First-principles data

PBEsol predicts that a substitutional Pd impurity at the Te site (Pd_{Te}) in alpha-TeO₂ (1 out of 8) has a ΔE_sub of 3.13 eV.
MACE-MPA-0 (machine-learned potential) gives As substituting for O (1-fold site) in tetragonal PbTiO3 (P4mm) (1 in 18) a ΔE_sub of 5.70 eV.